r2SCAN+rVV10 run on Tb5Se6 in C2/m finished: crystallographic density Dx = 7.46 g/cm3, E_compound − E_competing phases = 14 meV/atom, N(EF) = 0.30 per eV per atom
HSE06 run on YBO3 (yttrium borate) in Cmcm finished: calculated min. direct gap = 7.12 eV, calculated band gap with SOC = 7.08 eV
HSE06 run on ferroelectric LiTaO3 in R3c finished: calculated band gap Eg = 5.4 eV [measured: band gap 4.8 eV]
derived from HSE06, and from the study of self-trapping (r2SCAN, with the carrier's self-interaction removed), with any spin-orbit correction run on GeO6Te2 in P21/c finished: calculated Eg (incl. any SOC shift) − STH level depth = 3.53 eV
RPBE run on CuMg4Y(0 0 1) in Cmmm, slab: large finished: ΔE_H (RPBE) = -0.54 eV
r²SCAN run on Ni3PtSi4(0 1 2) in P21/m, spin polarisation off finished: work function = 4.8 eV
r²SCAN run on BClGd4O7 in P21/c finished: formation energy from the elements = -3.5 eV per atom
HSE06 run on Ga5As3Te3 in Pmm2 finished: calculated min. direct gap = 0.35 eV
r²SCAN run on NNb2Ti(1 1 1) in P4/nmm finished: surface energy per unit area = 2.0 J/m2
the study of doping limits (r2SCAN, against HSE06's band edges) run on BeSe2Zn in I-42d finished: n-type doping limit below the CBM = 0.86 eV, p-type pinning level E_pin − E_VBM = -0.51 eV
derived from a search for surface states (r2SCAN+rVV10) run on ordered In0.5Al0.5Sb in P-4m2 (remark: may differ on a face or cut of like energy) finished: semi-local surface gap normalised to the bulk value, Eg,surf/Eg,bulk = 77 %
r2SCAN, against HSE06's band edges run on MgTa2N4 in Cmcm, interstitial F finished: donor energy level below the bottom of the conduction band = 0.04 eV, acceptor transition level relative to the valence band maximum = 1.23 eV, depth of the defect's deepest level from the nearer band edge = 0.44 eV
r²SCAN run on γ-barium pentafluoroaluminate finished: crystallographic density Dx = 4.59 g/cm3, E_compound − E_competing phases = 9 meV/atom, atomization energy per atom = 5.49 eV per atom [measured: BaAlF5 (α, orthorhombic, P212121): density 4.53 g/cm³ (powder)]
r2SCAN+U run on CaF6Mn2 in I4/mmm finished: modulus of rigidity (G) = 34 GPa, Young modulus = 92 GPa
r²SCAN run on Al2InNi5 in I4/mmm finished: formation energy from the elements = -0.4 eV per atom
r²SCAN run on CsNaS in P4/nmm finished: magnetic moment per atom = 0.0 Bohr magnetons per atom